Computed values

M06-2X gives Bi₅S₄SbTe₅ (space group P3m1) a calculated E_gap of 2.95 eV. SevenNet-0 (machine-learned potential) predicts that Cu₂In₃Ti₃ (space group P6̄2m) has an average volume per atom of 17.7 Å³ per atom. optB88-vdW gives P₆Sr (space group Pm3̄m) an average volume per atom of 29.4 Å³ per atom. Experiment gives Xe (solid, Fm-3m) a refractive index of 1.485 (at 589 nm, 80 K). DD-r2SCANH predicts that Xe (space group P6₃/mmc) (remark: doubtful: the result may owe much to the strain of another method's geometry) has an energy at which optical absorption first reaches 10 per micrometre of 10.46 eV, an optical reflectance for 589 nm light of 3.302 %, an index of refraction at 589 nm of 1.444, an index of refraction at 193 nm of 1.532 and a 193 nm extinction coefficient of 0.000. HSE06 predicts that S₂SeTe₃Zn₆ (space group P3m1) has a calculated E_gap of 1.29 eV. r2SCAN predicts that TaMo3S7Se (space group P3m1) (remark: doubtful: it includes the strain energy of another functional's geometry) has an enthalpy of formation of -1.01 eV atom⁻¹. r2SCAN gives C₅Hf₃MoV (space group Cm) an average volume per atom of 11.3 Å³ per atom. r2SCAN gives MgZnBiSbN4 (space group Pc) (-1% biaxial strain in the (001) plane) a unit-cell parameter a of 5.516 angstrom, a cell length b of 5.780 angstrom, a c-axis length of 9.232 angstrom, a ρ_calc of 6.697 g/cm^3, an avg. NN distance r_NN of 2.052 angstrom and a minimum distance from Sb to its nearest neighbors of 1.979 angstrom. PET-OMat-S+D3(BJ) (machine-learned potential) predicts that As₂Ca₄ClI (space group R3̄m) has an enthalpy of formation of -1.67 eV atom⁻¹. In the lab, CuAlSiTe4 (tetragonal) shows a density of 4.86 g/cm³ (calculated from X-ray cell). HSE06 gives CuAlSiTe4 (space group I-4) a ρ_calc of 5.009 g/cm^3, an avg. NN distance r_NN of 2.552 angstrom, a unit-cell parameter a of 6.092 angstrom, a c-axis length of 11.24 angstrom and an average distance from the Al site to its 4 nearest neighbors of 2.632 angstrom. rSCAN predicts that BaCu₂MgP₂ (space group P3̄m1) has a calculated E_gap of 0.00 eV. HSE06 predicts that NiCdC6N6 (space group Fm-3m) has a calculated E_gap of 5.18 eV. MACE-MPA-0 (machine-learned potential) gives In₂RhV₅ (space group P4̄m2) an enthalpy of formation of 0.02 eV atom⁻¹. PBEsol predicts that SeTeZr₂ (space group P1̄) has an average volume per atom of 21.4 Å³ per atom. PBEsol+SOC predicts that B₄Co₃Fe (space group Pm) (uniaxial strain ∥ [010]: -2.25%) has a magnetic moment of 0.11 μB/atom. HSE06 predicts that Al₃GaSe₈Sr₂ (space group Pm) has an average distance from the Sr site to its 8 nearest neighbors of 3.287 angstrom. r2SCAN+SOC predicts that MoS₆SnTa (space group Cm) (remark: doubtful: it includes the strain energy of another functional's geometry) has an enthalpy of formation of -0.80 eV atom⁻¹. PBEsol predicts that Nb₂S₅ (space group Pmma) has an average volume per atom of 22.0 Å³ per atom. PET-MAD-S 1.6 (machine-learned potential) gives CuMgSb (space group P6₃/mmc) an enthalpy of formation of -0.15 eV atom⁻¹. r2SCAN gives Ge₄Ni₃PtRh₄ (space group P4̄3m) (external pressure of 6 GPa) a near-Fermi-level density of states (DOS, window half-width ≈ 0.4 eV) of 0.419 states/eV per atom. BEEF-vdW gives Hf3Co2Ni2Si5 (space group Pmm2) an average volume per atom of 15.5 Å³ per atom. AM05 predicts that BaO₆Ru₂Sr (space group P6₃/mmc) (external pressure of 6 GPa) has a near-Fermi-level density of states (DOS, window half-width ≈ 0.4 eV) of 0.584 states/eV per atom. EAM (force field) gives C14 Laves phase Co₂Ta (uniaxial strain ∥ [112̄0]: +4.5%) a total energy per atom referenced to zero strain of 13.72 meV/atom and an applied uniaxial stress (σ > 0 for tension) of 7.136 GPa. optB86b-vdW predicts that CuIrSc₂ (space group Fm3̄m) has a C44 of 63.97 GPa, a polycrystalline Poisson's ratio ν (Hill average) of 0.338, a longitudinal sound velocity v_l (polycrystalline) of 4.798 km/s, a transverse sound velocity v_t of the polycrystalline aggregate of 2.372 km/s and a θ_D from elastic constants of 310.6 K. PET-OMat-S (machine-learned potential) gives Co₄Fe₂GeSi₃ (space group Pmm2) (uniaxial strain ∥ [001]: +2%) an average volume per atom of 12.2 Å³ per atom. HSE06 predicts that NiSSi (space group Pca2₁) has a ρ_calc of 4.801 g/cm^3, an avg. NN distance r_NN of 2.221 angstrom, a unit-cell parameter a of 5.469 angstrom, a cell length b of 5.539 angstrom, a c-axis length of 5.427 angstrom and an average distance from the Ni site to its 6 nearest neighbors of 2.289 angstrom. MACE-MPA-0 (machine-learned potential) gives InLa₄Li₂Rh (space group R3̄m) a frequency of the lowest Γ-point optical mode (negative values denote imaginary frequencies) of 34.18 cm-1. r2SCAN gives Ag₂BaS₂SeSiTe (space group P1) a calculated E_gap of 0.91 eV. Experiment gives TiO2 (P42/mnm) a Young's modulus of 284.2 GPa (density 4250 kg/m3, read from graph). Experiment gives TiO2 (rutile, P42/mnm) a shear modulus of 112.4 GPa (298 K, isotropic average). PBEsol predicts that fluorite TiO2 (space group Fm-3m) has a Hill-averaged shear modulus G_H of 87.77 GPa, a modulus of elasticity (Hill average) of 237.5 GPa, a C11 of 629.9 GPa, a C12 of 89.51 GPa and a C44 of 31.43 GPa. SevenNet-l3i5 (machine-learned potential) gives Fe₄GaTi₃ (space group P4/mmm) an average volume per atom of 12.7 Å³ per atom. PBEsol gives Ba₄I₂PbSe (space group P2/m) (-3% equibiaxial strain in (001)) an average volume per atom of 40.2 Å³ per atom. r2SCAN+D3(BJ) predicts that MoNb₂Se₈W (space group Pmm2) has a near-Fermi-level density of states (DOS, window half-width ≈ 0.4 eV) of 0.396 states/eV per atom.